Calculated properties

Zr(0001) grown on FeP$_2$(001) | r²SCAN+rVV10 (remark: this method failed a lab check: work of separation) | work of separation: 4.48 J/m²
W$_2$C(111) grown on Nb$_3$Al$_2$C(100) | r²SCAN+rVV10 | work of separation: 4.97 J/m² | shortest distance across: 2.10 Å | contact potential: 0.239 eV
ZrIr$_3$(100) grown on Cu(100), coincidence cell 2 | r²SCAN+rVV10 | work of separation: 3.43 J/m² | shortest distance across: 2.41 Å | contact potential: 0.531 eV
Li(100) grown on HfTe$_2$(0001) | r²SCAN+rVV10 | work of separation: 1.08 J/m² | shortest distance across: 2.64 Å | contact potential: -1.78 eV